Relaxed structures from a DFT study of S substituting for Ni at the coincidence interface of Si-terminated NiSi2(111) with Si-terminated 3C-SiC(111)

They can include metastable forms and reference structures, such as a clean host or a free molecule. Learned potentials proposed many of the starting structures, and made any amorphous part.

A periodic cell (C52Ni35SSi124), relaxed in r2SCAN with the first 53 atoms held:
212
Lattice="11.424 0 0 -5.712 9.8935 0 0 0 22.908" pbc="T T T"
Ni 3.898 2.085 0.01
Ni 7.672 2.325 0.01
Ni 5.577 5.473 0.01
Ni 0.246 2.235 0.47
Ni -3.891 8.561 0.47
Ni 3.656 8.981 0.47
Ni -1.801 5.4 0.63
Ni 1.938 5.625 0.63
Ni -0.126 8.751 0.63
Si 2.005 0.93 0.915
Si 9.618 1.262 0.915
Si 5.524 7.69 0.915
Si 5.745 1.11 0.989
Si 3.809 4.361 0.989
Si 7.593 4.412 0.989
Si 0.129 4.414 1.189
Si -1.945 7.572 1.189
Si 1.827 7.79 1.189
Si -5.708 9.89 19.834
Si 3.042 0.821 20.099
Si 6.178 1.5 20.095
Si 9.194 2.215 20.099
Si 0.776 2.957 20.073
Si 3.931 3.791 20.095
Si 7.038 4.592 20.095
Si -1.379 5.365 20.126
Si 1.758 6.009 20.126
Si 4.911 6.846 20.099
Si -3.531 7.741 20.073
Si -0.368 8.403 20.126
Si 2.766 9.079 20.073
C 9.785 0.465 20.57
C 1.231 1.185 20.57
C 6.131 8.233 20.57
C 4.431 2.074 20.747
C 7.415 2.792 20.747
C -1.005 3.548 20.674
C 2.133 4.172 20.678
C 5.301 5.017 20.747
C -3.157 5.958 20.678
C 0.004 6.592 20.711
C 3.144 7.24 20.674
C -2.128 8.987 20.674
C 1.035 9.646 20.678
Si -5.708 9.89 22.236
Si 5.716 3.294 22.285
Si -1.512 3.404 22.504
Si 1.989 3.573 22.499
Si -3.604 6.383 22.499
Si 3.522 6.873 22.504
Si -1.999 9.499 22.504
Si 1.626 9.821 22.499
Si 0.004 6.592 22.613
Si 3.8 2.133 2.435
Si 7.6 2.187 2.417
Si 5.663 5.45 2.407
Si 0.009 2.141 2.682
Si -3.86 8.689 2.68
Si 3.761 8.762 2.682
Si -1.899 5.429 2.806
Si 1.889 5.498 2.813
Si -0.061 8.726 2.817
Ni 5.703 1.095 3.34
Ni 9.436 1.102 3.336
Ni 3.818 4.318 3.337
Ni 7.526 4.348 3.309
Ni 1.951 1.012 3.355
Ni 5.643 7.552 3.354
Ni 0.013 4.332 3.514
Ni -1.968 7.624 3.536
Ni 1.879 7.685 3.554
Si 1.918 3.202 4.118
Si 5.687 3.245 4.099
Si 9.476 3.26 4.103
Si 5.658 9.813 4.052
Si 3.763 6.537 4.204
Si 7.556 6.509 4.189
Si -1.909 9.824 4.195
Si 1.859 9.875 4.215
Si -0.031 6.543 4.256
Si 7.565 4.295 5.642
Si 1.861 0.962 5.698
Si 5.645 1.025 5.683
Si 9.426 0.981 5.696
Si 3.77 4.331 5.671
Si 5.664 7.559 5.712
Si -0.027 4.295 5.785
Si -1.96 7.585 5.822
Si 1.869 7.664 5.844
Ni 5.613 9.749 6.321
Ni 1.895 3.184 6.398
Ni 5.659 3.216 6.392
Ni 9.477 3.2 6.357
Ni 7.625 6.431 6.516
Ni -0.027 6.513 6.532
Ni 3.735 6.536 6.538
Ni -1.938 9.759 6.524
Ni 1.768 9.823 6.584
Si 3.781 2.086 7.12
Si 5.652 5.397 7.141
Si -0.029 2.012 7.161
Si 7.576 2.157 7.151
Si 1.856 5.357 7.231
Si -3.955 8.693 7.262
Si -0.077 8.666 7.445
Si -1.899 5.365 7.471
Si 3.742 8.792 7.461
Si 9.552 3.143 8.634
Si 1.925 3.118 8.71
Si 5.605 3.253 8.736
Si 7.524 6.416 8.846
Si 7.414 0.012 8.944
Si -0.095 6.481 8.855
Si 3.578 6.64 8.897
Si -2.056 9.682 8.867
Ni 3.821 2.033 9.339
Ni 5.475 5.434 9.338
Ni 0.026 2.027 9.423
Ni 7.57 2.312 9.371
Ni 1.82 5.307 9.489
Ni -4.094 8.639 9.535
Ni -0.276 8.56 9.921
Ni 3.421 8.867 9.97
Si 3.754 4.183 10.232
Si 7.332 4.392 10.244
Si 2.079 0.956 10.281
Si 5.685 1.107 10.265
Si 5.364 7.447 10.331
Si 9.356 1.378 10.363
Si -2.289 7.518 10.351
Si 5.56 9.834 10.353
Si 0.399 3.911 10.514
Si 1.684 7.429 10.482
S -1.531 4.992 10.742
Si -0.404 8.412 12.423
Si 2.731 9.096 12.503
Si 2.995 0.837 12.565
Si 6.13 1.5 12.562
Si 9.253 2.221 12.63
Si 3.952 3.886 12.581
Si 7.079 4.564 12.606
Si 1.778 6.207 12.582
Si 4.942 6.909 12.611
Si -3.384 7.637 12.588
Si 0.021 0.031 12.671
Si 0.857 3.156 12.688
Si -1.323 5.322 12.813
C -2.144 8.966 13.149
C 0.937 9.623 13.128
C 1.288 1.36 13.239
C 4.366 2.079 13.15
C 7.478 2.764 13.173
C 2.209 4.41 13.214
C 5.324 5.106 13.179
C -0.006 6.633 13.191
C 3.171 7.366 13.217
C 6.269 8.153 13.22
C 9.688 0.474 13.265
C -0.905 3.545 13.303
C -3.065 5.855 13.269
Si 0.913 9.634 15.049
Si 9.674 0.491 15.121
Si 1.317 1.319 15.113
Si 4.391 2.059 15.068
Si 7.478 2.782 15.09
Si 2.208 4.366 15.108
Si 5.3 5.096 15.092
Si -3.07 5.859 15.145
Si 0.015 6.631 15.097
Si 3.124 7.362 15.09
Si 6.216 8.138 15.099
Si -2.154 8.927 15.053
Si -0.888 3.551 15.157
C 4.868 0.28 15.67
C 7.916 1.006 15.699
C -0.451 1.788 15.704
C 2.64 2.581 15.698
C 5.722 3.31 15.687
C 8.781 4.067 15.727
C 0.436 4.848 15.713
C 3.544 5.598 15.714
C 6.614 6.362 15.723
C -1.737 7.144 15.7
C 1.352 7.867 15.691
C 4.435 8.61 15.679
C -3.902 9.431 15.661
Si 4.427 8.6 17.546
Si -3.914 9.425 17.536
Si 4.853 0.272 17.58
Si 7.915 0.993 17.591
Si -0.461 1.78 17.561
Si 2.628 2.564 17.592
Si 5.72 3.303 17.594
Si 8.782 4.059 17.614
Si 0.426 4.833 17.608
Si 3.536 5.587 17.606
Si 6.62 6.362 17.606
Si -1.736 7.14 17.601
Si 1.346 7.856 17.595
C 0.019 0.002 18.018
C 3.097 0.806 18.184
C 6.159 1.524 18.202
C 9.2 2.271 18.197
C 0.837 3.045 18.181
C 3.963 3.817 18.206
C 7.038 4.571 18.21
C -1.336 5.353 18.22
C 1.766 6.07 18.221
C 4.872 6.835 18.201
C -3.486 7.669 18.179
C -0.4 8.394 18.215
C 2.683 9.097 18.176

A periodic cell (C52Ni35SSi124), relaxed in r2SCAN with the first 53 atoms held:
212
Lattice="11.424 0 0 -5.712 9.8935 0 0 0 22.908" pbc="T T T"
Ni 3.898 2.085 0.01
Ni 7.672 2.325 0.01
Ni 5.577 5.473 0.01
Ni 0.246 2.235 0.47
Ni -3.891 8.561 0.47
Ni 3.656 8.981 0.47
Ni -1.801 5.4 0.63
Ni 1.938 5.625 0.63
Ni -0.126 8.751 0.63
Si 2.005 0.93 0.915
Si 9.618 1.262 0.915
Si 5.524 7.69 0.915
Si 5.745 1.11 0.989
Si 3.809 4.361 0.989
Si 7.593 4.412 0.989
Si 0.129 4.414 1.189
Si -1.945 7.572 1.189
Si 1.827 7.79 1.189
Si -5.708 9.89 19.834
Si 3.042 0.821 20.099
Si 6.178 1.5 20.095
Si 9.194 2.215 20.099
Si 0.776 2.957 20.073
Si 3.931 3.791 20.095
Si 7.038 4.592 20.095
Si -1.379 5.365 20.126
Si 1.758 6.009 20.126
Si 4.911 6.846 20.099
Si -3.531 7.741 20.073
Si -0.368 8.403 20.126
Si 2.766 9.079 20.073
C 9.785 0.465 20.57
C 1.231 1.185 20.57
C 6.131 8.233 20.57
C 4.431 2.074 20.747
C 7.415 2.792 20.747
C -1.005 3.548 20.674
C 2.133 4.172 20.678
C 5.301 5.017 20.747
C -3.157 5.958 20.678
C 0.004 6.592 20.711
C 3.144 7.24 20.674
C -2.128 8.987 20.674
C 1.035 9.646 20.678
Si -5.708 9.89 22.236
Si 5.716 3.294 22.285
Si -1.512 3.404 22.504
Si 1.989 3.573 22.499
Si -3.604 6.383 22.499
Si 3.522 6.873 22.504
Si -1.999 9.499 22.504
Si 1.626 9.821 22.499
Si 0.004 6.592 22.613
Si 3.875 2.182 2.422
Si 7.68 2.223 2.442
Si 5.735 5.489 2.43
Si 0.122 2.212 2.687
Si -3.768 8.762 2.696
Si 3.85 8.831 2.688
Si -1.795 5.477 2.831
Si 1.967 5.54 2.814
Si 0.013 8.777 2.824
Ni 5.778 1.14 3.348
Ni 3.896 4.359 3.333
Ni 7.638 4.387 3.345
Ni 2.057 1.114 3.378
Ni 9.576 1.183 3.361
Ni 5.726 7.617 3.382
Ni 1.956 7.733 3.543
Ni 0.121 4.378 3.58
Ni -1.873 7.681 3.58
Si 7.697 0.061 4.133
Si 5.771 3.301 4.101
Si -5.621 9.891 4.075
Si -1.825 3.321 4.203
Si -3.777 6.562 4.21
Si 3.846 6.574 4.193
Si -1.832 9.892 4.237
Si 2.031 3.285 4.255
Si 0.065 6.594 4.305
Si 2.018 1.115 5.745
Si 5.792 1.101 5.691
Si 9.671 1.129 5.712
Si 3.928 4.426 5.674
Si 7.732 4.37 5.684
Si 5.8 7.659 5.73
Si 1.984 7.74 5.82
Si 0.166 4.391 5.872
Si -1.861 7.688 5.873
Ni 7.716 0.047 6.429
Ni 5.811 3.293 6.4
Ni -5.561 9.866 6.359
Ni -1.732 3.33 6.541
Ni 3.841 6.612 6.535
Ni 2.104 3.364 6.649
Ni -3.7 6.508 6.565
Ni 0.077 6.607 6.625
Ni -1.83 9.879 6.603
Si 7.759 2.231 7.118
Si 3.966 2.175 7.211
Si 5.75 5.507 7.16
Si 0.135 8.843 7.272
Si 3.975 8.879 7.264
Si 0.181 2.101 7.354
Si -1.785 5.485 7.443
Si -3.833 8.688 7.441
Si 1.962 5.606 7.472
Si 6.087 3.461 8.648
Si 7.768 0.104 8.738
Si -1.543 3.311 8.883
Si 7.68 6.43 8.936
Si 3.813 6.776 8.884
Si -2.038 9.538 8.907
Si 2.051 3.626 8.963
Si 0.057 6.704 8.957
Ni 7.86 2.322 9.337
Ni 5.65 5.478 9.373
S 4.513 2.228 9.504
Ni 0.082 8.925 9.526
Ni 3.922 8.998 9.542
Ni 0.433 2.211 9.682
Ni -1.703 5.414 9.869
Ni 1.931 5.882 9.968
Ni -3.777 8.369 10.036
Si 2.314 0.894 10.275
Si 6.19 1.098 10.312
Si 9.644 1.4 10.327
Si 7.615 4.404 10.303
Si 3.811 4.503 10.273
Si 5.557 7.459 10.404
Si 2.024 8.113 10.412
Si -5.575 9.858 10.363
Si 0.257 4.373 10.466
Si -1.658 7.647 10.475
Si -1.374 5.321 12.43
Si 1.763 6.049 12.43
Si -3.543 7.707 12.5
Si -0.557 8.331 12.541
Si 2.981 0.816 12.57
Si 6.105 1.475 12.62
Si 9.209 2.174 12.582
Si 0.779 3.115 12.557
Si 3.917 3.856 12.572
Si 7.045 4.549 12.577
Si 4.879 6.893 12.617
Si 2.557 9.012 12.601
Si 5.674 9.891 12.671
C 4.348 2.057 13.141
C -3.098 5.883 13.121
C -0.017 6.561 13.098
C 9.591 0.413 13.215
C 1.241 1.335 13.202
C 7.448 2.739 13.164
C -0.983 3.538 13.161
C 2.16 4.314 13.18
C 5.286 5.083 13.167
C 3.081 7.284 13.185
C -2.252 8.95 13.198
C 0.806 9.581 13.186
C 6.166 8.146 13.264
Si -3.084 5.859 15.044
Si -0.017 6.576 15.026
Si 9.617 0.459 15.092
Si 1.276 1.303 15.081
Si 4.36 2.04 15.072
Si 7.452 2.766 15.077
Si -0.938 3.552 15.051
Si 2.164 4.316 15.074
Si 5.272 5.075 15.08
Si 3.064 7.314 15.071
Si 6.159 8.122 15.114
Si -2.221 8.908 15.073
Si 0.839 9.604 15.087
C -0.502 1.78 15.646
C 4.81 0.263 15.691
C 7.87 0.983 15.691
C 2.607 2.552 15.689
C 5.697 3.292 15.681
C 8.751 4.068 15.672
C 0.397 4.811 15.671
C 3.504 5.559 15.692
C 6.596 6.341 15.692
C -1.762 7.119 15.66
C 1.301 7.828 15.676
C 4.373 8.581 15.67
C -3.958 9.418 15.67
Si -0.491 1.776 17.525
Si 4.392 8.585 17.539
Si -3.947 9.417 17.537
Si 4.821 0.261 17.592
Si 7.891 0.981 17.587
Si 2.605 2.549 17.585
Si 5.703 3.293 17.59
Si 8.766 4.058 17.58
Si 0.401 4.814 17.581
Si 3.513 5.567 17.591
Si 6.608 6.348 17.585
Si -1.754 7.121 17.576
Si 1.317 7.832 17.585
C 5.698 9.891 18.01
C 3.071 0.797 18.191
C 6.139 1.514 18.202
C 9.18 2.268 18.181
C 0.815 3.031 18.168
C 3.945 3.804 18.202
C 7.027 4.562 18.201
C -1.351 5.342 18.208
C 1.746 6.051 18.211
C 4.855 6.82 18.188
C -3.502 7.658 18.169
C -0.422 8.379 18.209
C 2.656 9.083 18.174

A periodic cell (C52Ni35SSi124), relaxed in r2SCAN with the first 53 atoms held:
212
Lattice="11.424 0 0 -5.712 9.8935 0 0 0 22.908" pbc="T T T"
Ni 3.898 2.085 0.01
Ni 7.672 2.325 0.01
Ni 5.577 5.473 0.01
Ni 0.246 2.235 0.47
Ni -3.891 8.561 0.47
Ni 3.656 8.981 0.47
Ni -1.801 5.4 0.63
Ni 1.938 5.625 0.63
Ni -0.126 8.751 0.63
Si 2.005 0.93 0.915
Si 9.618 1.262 0.915
Si 5.524 7.69 0.915
Si 5.745 1.11 0.989
Si 3.809 4.361 0.989
Si 7.593 4.412 0.989
Si 0.129 4.414 1.189
Si -1.945 7.572 1.189
Si 1.827 7.79 1.189
Si -5.708 9.89 19.834
Si 3.042 0.821 20.099
Si 6.178 1.5 20.095
Si 9.194 2.215 20.099
Si 0.776 2.957 20.073
Si 3.931 3.791 20.095
Si 7.038 4.592 20.095
Si -1.379 5.365 20.126
Si 1.758 6.009 20.126
Si 4.911 6.846 20.099
Si -3.531 7.741 20.073
Si -0.368 8.403 20.126
Si 2.766 9.079 20.073
C 9.785 0.465 20.57
C 1.231 1.185 20.57
C 6.131 8.233 20.57
C 4.431 2.074 20.747
C 7.415 2.792 20.747
C -1.005 3.548 20.674
C 2.133 4.172 20.678
C 5.301 5.017 20.747
C -3.157 5.958 20.678
C 0.004 6.592 20.711
C 3.144 7.24 20.674
C -2.128 8.987 20.674
C 1.035 9.646 20.678
Si -5.708 9.89 22.236
Si 5.716 3.294 22.285
Si -1.512 3.404 22.504
Si 1.989 3.573 22.499
Si -3.604 6.383 22.499
Si 3.522 6.873 22.504
Si -1.999 9.499 22.504
Si 1.626 9.821 22.499
Si 0.004 6.592 22.613
Si 3.836 2.161 2.428
Si 7.63 2.211 2.425
Si 5.688 5.461 2.412
Si 0.04 2.183 2.688
Si -3.811 8.722 2.68
Si 3.778 8.809 2.689
Si -1.865 5.446 2.815
Si 1.913 5.517 2.819
Si -0.019 8.759 2.82
Ni 1.999 1.056 3.338
Ni 5.741 1.125 3.349
Ni 3.846 4.336 3.347
Ni 7.571 4.371 3.337
Ni 5.678 7.58 3.331
Ni 9.471 1.156 3.384
Ni -1.918 7.651 3.536
Ni 0.036 4.361 3.554
Ni 1.902 7.708 3.574
Si 5.708 9.858 4.008
Si 1.95 3.241 4.147
Si 5.725 3.278 4.117
Si 7.615 0.012 4.244
Si 9.513 3.3 4.205
Si 7.593 6.541 4.191
Si 3.799 6.562 4.197
Si -1.867 9.864 4.191
Si 0.006 6.563 4.298
Si 1.962 1.071 5.672
Si 5.718 1.097 5.695
Si 3.836 4.391 5.689
Si 7.621 4.358 5.684
Si 5.7 7.618 5.66
Si 9.465 1.069 5.758
Si 0.02 4.325 5.833
Si -1.853 7.606 5.803
Si 1.865 7.668 5.862
Ni -5.702 9.888 6.243
Ni 1.964 3.268 6.447
Ni 5.73 3.288 6.417
Ni 9.517 3.292 6.537
Ni -3.749 6.517 6.539
Ni 3.779 6.594 6.543
Ni -1.849 9.819 6.527
Ni -0.01 6.514 6.637
Ni 1.807 9.839 6.611
Si 3.857 2.159 7.146
Si -3.726 8.715 7.144
Si 0.039 2.137 7.245
Si 7.604 2.18 7.205
Si 5.697 5.466 7.18
Si 1.915 5.411 7.29
Si -1.886 5.406 7.474
Si -0.042 8.687 7.506
Si 3.69 8.733 7.477
S 5.871 8.972 8.268
Si 1.96 3.173 8.815
Si 5.705 3.279 8.773
Si -1.829 3.19 8.892
Si 7.654 6.385 8.892
Si 3.68 6.586 8.924
Si -2.049 9.721 8.898
Si -0.043 6.461 8.989
Si 1.698 9.85 8.998
Ni 3.888 2.093 9.346
Ni 7.584 2.208 9.413
Ni 5.656 5.461 9.393
Ni 0.099 2.055 9.562
Ni 1.903 5.35 9.551
Ni -1.793 5.292 9.918
Ni -0.308 8.585 9.954
Ni 3.391 8.824 10.048
Si 3.85 4.239 10.243
Si 2.155 0.994 10.32
Si 5.692 1.096 10.297
Si 7.495 4.33 10.297
Si -2.418 7.6 10.34
Si 9.405 1.264 10.386
Si 0.172 4.154 10.398
Si 5.673 9.758 10.414
Si 5.283 7.387 10.489
Si 1.674 7.457 10.499
Si -1.37 5.315 12.442
Si -0.408 8.411 12.43
Si 2.719 9.065 12.525
Si 2.997 0.82 12.571
Si 6.12 1.487 12.583
Si 9.225 2.182 12.611
Si 0.799 3.149 12.578
Si 3.943 3.866 12.582
Si 7.062 4.543 12.601
Si 1.755 6.181 12.567
Si -3.431 7.639 12.575
Si 0.008 0.01 12.716
Si 4.887 6.867 12.69
C -0.046 6.605 13.111
C 0.927 9.611 13.142
C 1.271 1.36 13.213
C 4.357 2.064 13.162
C 7.461 2.741 13.179
C -0.96 3.551 13.177
C 2.174 4.375 13.162
C 5.308 5.073 13.205
C -3.07 5.844 13.182
C 6.235 8.134 13.248
C -2.16 8.946 13.157
C 9.669 0.45 13.279
C 3.125 7.336 13.253
Si -0.02 6.602 15.034
Si 9.658 0.479 15.129
Si 1.301 1.321 15.093
Si 4.381 2.047 15.074
Si 7.467 2.766 15.089
Si -0.916 3.562 15.068
Si 2.183 4.342 15.077
Si 5.291 5.073 15.105
Si -3.062 5.843 15.081
Si 3.092 7.343 15.11
Si 6.202 8.123 15.114
Si -2.166 8.914 15.05
Si 0.899 9.618 15.056
C 4.855 0.269 15.675
C 7.903 0.992 15.706
C -0.47 1.798 15.67
C 2.626 2.571 15.691
C 5.714 3.293 15.698
C 8.771 4.061 15.695
C 0.413 4.832 15.672
C 3.523 5.574 15.708
C 6.617 6.343 15.709
C -1.751 7.128 15.678
C 1.318 7.844 15.682
C 4.416 8.595 15.688
C -3.916 9.428 15.656
Si -0.47 1.787 17.539
Si 4.417 8.592 17.549
Si -3.923 9.423 17.531
Si 4.844 0.265 17.582
Si 7.907 0.985 17.593
Si 2.618 2.56 17.587
Si 5.715 3.294 17.598
Si 8.779 4.056 17.593
Si 0.413 4.825 17.584
Si 3.524 5.574 17.601
Si 6.621 6.352 17.595
Si -1.744 7.13 17.585
Si 1.327 7.842 17.588
C 0.009 0.005 18.012
C 3.09 0.803 18.185
C 6.153 1.516 18.206
C 9.195 2.269 18.191
C 0.829 3.042 18.174
C 3.956 3.809 18.207
C 7.038 4.564 18.207
C -1.342 5.347 18.212
C 1.755 6.059 18.215
C 4.868 6.824 18.196
C -3.492 7.664 18.174
C -0.412 8.385 18.213
C 2.672 9.087 18.176

A periodic cell (C52Ni36Si124), relaxed in r2SCAN with the first 53 atoms held:
212
Lattice="11.424 0 0 -5.712 9.8935 0 0 0 22.908" pbc="T T T"
Ni 3.898 2.085 0.01
Ni 7.672 2.325 0.01
Ni 5.577 5.473 0.01
Ni 0.246 2.235 0.47
Ni -3.891 8.561 0.47
Ni 3.656 8.981 0.47
Ni -1.801 5.4 0.63
Ni 1.938 5.625 0.63
Ni -0.126 8.751 0.63
Si 2.005 0.93 0.915
Si 9.618 1.262 0.915
Si 5.524 7.69 0.915
Si 5.745 1.11 0.989
Si 3.809 4.361 0.989
Si 7.593 4.412 0.989
Si 0.129 4.414 1.189
Si -1.945 7.572 1.189
Si 1.827 7.79 1.189
Si -5.708 9.89 19.834
Si 3.042 0.821 20.099
Si 6.178 1.5 20.095
Si 9.194 2.215 20.099
Si 0.776 2.957 20.073
Si 3.931 3.791 20.095
Si 7.038 4.592 20.095
Si -1.379 5.365 20.126
Si 1.758 6.009 20.126
Si 4.911 6.846 20.099
Si -3.531 7.741 20.073
Si -0.368 8.403 20.126
Si 2.766 9.079 20.073
C 9.785 0.465 20.57
C 1.231 1.185 20.57
C 6.131 8.233 20.57
C 4.431 2.074 20.747
C 7.415 2.792 20.747
C -1.005 3.548 20.674
C 2.133 4.172 20.678
C 5.301 5.017 20.747
C -3.157 5.958 20.678
C 0.004 6.592 20.711
C 3.144 7.24 20.674
C -2.128 8.987 20.674
C 1.035 9.646 20.678
Si -5.708 9.89 22.236
Si 5.716 3.294 22.285
Si -1.512 3.404 22.504
Si 1.989 3.573 22.499
Si -3.604 6.383 22.499
Si 3.522 6.873 22.504
Si -1.999 9.499 22.504
Si 1.626 9.821 22.499
Si 0.004 6.592 22.613
Si 3.815 2.143 2.426
Si 7.606 2.202 2.424
Si 5.672 5.445 2.415
Si 0.016 2.161 2.687
Si -3.842 8.693 2.684
Si 3.754 8.779 2.692
Si -1.887 5.431 2.819
Si 1.889 5.495 2.824
Si -0.052 8.735 2.824
Ni 1.976 1.03 3.333
Ni 5.711 1.104 3.349
Ni 3.821 4.313 3.347
Ni 7.55 4.357 3.348
Ni 5.647 7.553 3.341
Ni 9.439 1.134 3.362
Ni 0.014 4.336 3.555
Ni -1.954 7.628 3.555
Ni 1.87 7.681 3.575
Si 5.679 9.831 3.998
Si 5.701 3.255 4.12
Si 1.925 3.205 4.155
Si 9.488 3.273 4.202
Si 3.769 6.532 4.205
Si 7.562 6.526 4.22
Si -1.897 9.836 4.207
Si 1.866 9.883 4.224
Si -0.032 6.542 4.311
Si 1.904 0.991 5.675
Si 5.669 1.049 5.7
Si 9.438 1.034 5.72
Si 3.786 4.331 5.689
Si 7.592 4.327 5.7
Si 5.669 7.575 5.703
Si -0.012 4.296 5.84
Si -1.937 7.606 5.847
Si 1.85 7.647 5.866
Ni 5.659 9.803 6.21
Ni 5.691 3.243 6.421
Ni 1.9 3.195 6.459
Ni 9.504 3.244 6.538
Ni 3.729 6.527 6.54
Ni -1.917 9.783 6.547
Ni -0.038 6.508 6.637
Ni 7.634 6.489 6.576
Ni 1.789 9.818 6.584
Si -0.005 1.979 7.241
Si 3.811 2.115 7.15
Si 7.581 2.149 7.193
Si 5.659 5.422 7.175
Si 1.865 5.359 7.295
Si -3.939 8.741 7.344
Si 3.738 8.752 7.398
Si -1.907 5.381 7.477
Si -0.076 8.679 7.485
Ni 5.597 9.303 8.509
Si 1.939 3.142 8.808
Si 5.689 3.264 8.775
Si 9.589 3.171 8.88
Si 7.62 6.445 8.911
Si 3.671 6.568 8.898
Si -2.077 9.681 8.893
Si -0.045 6.454 8.99
Si 1.698 9.844 8.953
Ni 3.871 2.075 9.355
Ni 7.57 2.203 9.402
Ni 5.65 5.449 9.39
Ni 0.088 1.973 9.501
Ni 1.894 5.331 9.565
Ni -1.77 5.262 9.923
Ni -0.278 8.595 9.933
Ni 3.451 8.853 9.961
Si 3.839 4.223 10.233
Si 2.164 0.972 10.322
Si 5.691 1.085 10.29
Si 7.502 4.329 10.281
Si 5.38 7.5 10.279
Si 9.363 1.291 10.417
Si 0.185 4.072 10.397
Si 1.715 7.486 10.447
Si -2.359 7.558 10.355
Si 5.669 9.87 10.549
Si -1.36 5.326 12.43
Si -0.386 8.424 12.414
Si 1.785 6.188 12.529
Si 2.739 9.089 12.519
Si 3.016 0.836 12.581
Si 6.133 1.502 12.575
Si 9.231 2.203 12.626
Si 0.814 3.168 12.587
Si 3.958 3.879 12.572
Si 7.08 4.553 12.589
Si 4.948 6.91 12.593
Si -3.398 7.648 12.576
Si 0.031 0.021 12.786
C -0.018 6.616 13.085
C 0.947 9.626 13.132
C 1.293 1.377 13.229
C 4.374 2.081 13.163
C 7.469 2.756 13.184
C -0.947 3.567 13.184
C 2.193 4.391 13.161
C 5.326 5.105 13.165
C -3.054 5.852 13.183
C 3.171 7.351 13.196
C 6.264 8.141 13.247
C -2.135 8.961 13.154
C 9.683 0.466 13.292
Si -0.001 6.61 15.017
Si -2.15 8.923 15.048
Si 0.914 9.628 15.049
Si 9.667 0.491 15.139
Si 1.319 1.335 15.106
Si 4.395 2.06 15.073
Si 7.475 2.779 15.09
Si -0.905 3.573 15.072
Si 2.198 4.356 15.072
Si 5.304 5.094 15.081
Si -3.048 5.849 15.078
Si 3.12 7.351 15.075
Si 6.218 8.124 15.116
C 4.869 0.279 15.671
C 7.911 1.003 15.708
C -0.457 1.808 15.675
C 2.642 2.585 15.695
C 5.723 3.311 15.69
C 8.782 4.069 15.697
C 0.427 4.843 15.667
C 3.539 5.588 15.694
C 6.631 6.349 15.707
C -1.734 7.135 15.669
C 1.341 7.851 15.66
C 4.43 8.602 15.681
C -3.902 9.434 15.655
Si -0.463 1.793 17.543
Si 4.424 8.595 17.545
Si -3.914 9.427 17.531
Si 4.853 0.27 17.579
Si 7.912 0.992 17.594
Si 2.627 2.567 17.588
Si 5.721 3.304 17.594
Si 8.786 4.061 17.594
Si 0.421 4.831 17.581
Si 3.533 5.582 17.593
Si 6.628 6.355 17.594
Si -1.734 7.134 17.58
Si 1.339 7.846 17.576
C 0.015 0.007 18.011
C 3.097 0.807 18.184
C 6.157 1.523 18.204
C 9.2 2.273 18.192
C 0.836 3.048 18.174
C 3.962 3.817 18.205
C 7.044 4.569 18.207
C -1.335 5.352 18.21
C 1.763 6.064 18.21
C 4.875 6.829 18.194
C -3.484 7.667 18.172
C -0.402 8.389 18.208
C 2.678 9.091 18.172
